- KYAs2O7 (C2): r2SCAN + SOC valence-band spin-splitting energy 5 meV, spin splitting of the conduction band 0.00 meV
- C2S7Cl6 (P-1): r2SCAN + SOC valence-band spin-splitting energy 0.00 meV, valence-band linear Rashba/Dresselhaus spin-splitting coefficient 0.00 eV Å, spin splitting of the conduction band 0.00 meV, spin-splitting coefficient α for conduction electrons 0.00 eV Å
- Ra2CaWO6 (Fm-3m): r2SCAN + SOC valence-band spin-splitting energy 0.00 meV, valence-band linear Rashba/Dresselhaus spin-splitting coefficient 0.00 eV Å, spin splitting of the conduction band 0.00 meV, spin-splitting coefficient α for conduction electrons 0.00 eV Å
- Cs2Hg3S4 (Ibam): r2SCAN + SOC valence-band spin-splitting energy 0.00 meV, valence-band linear Rashba/Dresselhaus spin-splitting coefficient 0.00 eV Å, spin splitting of the conduction band 0.00 meV, spin-splitting coefficient α for conduction electrons 0.00 eV Å
- ZnRu(NH3)4(NO)(OH)Cl4 (Cmc21): r2SCAN + SOC valence-band spin-splitting energy 0.00 meV, spin splitting of the conduction band 13 meV, spin-splitting coefficient α for conduction electrons 0.06 eV Å
- Ra2InTaO6 (Fm-3m): r2SCAN + SOC valence-band spin-splitting energy 0.00 meV, valence-band linear Rashba/Dresselhaus spin-splitting coefficient 0.00 eV Å, spin splitting of the conduction band 0.00 meV, spin-splitting coefficient α for conduction electrons 0.00 eV Å
- Nb2O5 (P21/m): r2SCAN + SOC valence-band spin-splitting energy 0.00 meV, valence-band linear Rashba/Dresselhaus spin-splitting coefficient 0.00 eV Å, spin splitting of the conduction band 0.00 meV, spin-splitting coefficient α for conduction electrons 0.00 eV Å
- Cs3AgSe2 (R-3c): r2SCAN + SOC valence-band spin-splitting energy 0.00 meV, valence-band linear Rashba/Dresselhaus spin-splitting coefficient 0.00 eV Å, spin splitting of the conduction band 0.00 meV, spin-splitting coefficient α for conduction electrons 0.00 eV Å
- RbPbLaBr6 (P-31c): r2SCAN + SOC valence-band spin-splitting energy 0.00 meV, valence-band linear Rashba/Dresselhaus spin-splitting coefficient 0.00 eV Å, spin splitting of the conduction band 0.00 meV, spin-splitting coefficient α for conduction electrons 0.00 eV Å
- SrIn2P2 (R-3m): r2SCAN + SOC valence-band spin-splitting energy 0.00 meV, valence-band linear Rashba/Dresselhaus spin-splitting coefficient 0.00 eV Å, spin splitting of the conduction band 0.00 meV, spin-splitting coefficient α for conduction electrons 0.00 eV Å
- In2SeS (P3m1): r2SCAN + SOC valence-band spin-splitting energy 20 meV, spin splitting of the conduction band 0.00 meV, spin-splitting coefficient α for conduction electrons 0.20 eV Å
- Ba3ZnGe2O8 (P-3m1): r2SCAN + SOC valence-band spin-splitting energy 0.00 meV, valence-band linear Rashba/Dresselhaus spin-splitting coefficient 0.00 eV Å, spin splitting of the conduction band 0.00 meV, spin-splitting coefficient α for conduction electrons 0.00 eV Å
- CsNaThCl6 (P-31c): r2SCAN + SOC valence-band spin-splitting energy 0.00 meV, valence-band linear Rashba/Dresselhaus spin-splitting coefficient 0.00 eV Å, spin splitting of the conduction band 0.00 meV, spin-splitting coefficient α for conduction electrons 0.00 eV Å
- Tl3(HSeO4)(SeO4) (Cm): r2SCAN + SOC valence-band spin-splitting energy 0.00 meV, spin splitting of the conduction band 43 meV
- Cs4CaHg3F12 (Im-3m): r2SCAN + SOC valence-band spin-splitting energy 0.00 meV, valence-band linear Rashba/Dresselhaus spin-splitting coefficient 0.00 eV Å, spin splitting of the conduction band 0.00 meV, spin-splitting coefficient α for conduction electrons 0.00 eV Å
- Sr(SCN)2 (C2/c): r2SCAN + SOC valence-band spin-splitting energy 0.00 meV, valence-band linear Rashba/Dresselhaus spin-splitting coefficient 0.00 eV Å, spin splitting of the conduction band 0.00 meV, spin-splitting coefficient α for conduction electrons 0.00 eV Å
- CdPtF6 (P-31c): r2SCAN + SOC valence-band spin-splitting energy 0.00 meV, valence-band linear Rashba/Dresselhaus spin-splitting coefficient 0.00 eV Å, spin splitting of the conduction band 0.00 meV, spin-splitting coefficient α for conduction electrons 0.00 eV Å
- La3BO3N2 (Pnma): r2SCAN + SOC valence-band spin-splitting energy 0.00 meV, valence-band linear Rashba/Dresselhaus spin-splitting coefficient 0.00 eV Å, spin splitting of the conduction band 0.00 meV, spin-splitting coefficient α for conduction electrons 0.00 eV Å
- CsIn(HPO4)2 (P21/c): r2SCAN + SOC valence-band spin-splitting energy 0.00 meV, valence-band linear Rashba/Dresselhaus spin-splitting coefficient 0.00 eV Å, spin splitting of the conduction band 0.00 meV, spin-splitting coefficient α for conduction electrons 0.00 eV Å
- Na6CdBr6Cl2 (Fm-3m): r2SCAN + SOC valence-band spin-splitting energy 0.00 meV, valence-band linear Rashba/Dresselhaus spin-splitting coefficient 0.00 eV Å, spin splitting of the conduction band 0.00 meV, spin-splitting coefficient α for conduction electrons 0.00 eV Å
- calcium sulfate hemihydrate (Ca2(SO4)2·H2O) (C2): r2SCAN + SOC valence-band spin-splitting energy 2 meV, spin splitting of the conduction band 0.00 meV
- C20H22AuF6N2O6Sb (P-1): r2SCAN + SOC valence-band spin-splitting energy 0.00 meV, valence-band linear Rashba/Dresselhaus spin-splitting coefficient 0.00 eV Å, spin splitting of the conduction band 0.00 meV, spin-splitting coefficient α for conduction electrons 0.00 eV Å
- C6H3ClF5N (P-1): r2SCAN + SOC valence-band spin-splitting energy 0.00 meV, valence-band linear Rashba/Dresselhaus spin-splitting coefficient 0.00 eV Å, spin splitting of the conduction band 0.00 meV, spin-splitting coefficient α for conduction electrons 0.00 eV Å
- BaAgAuF6 (C2): r2SCAN + SOC valence-band spin-splitting energy 0.00 meV, spin splitting of the conduction band 6 meV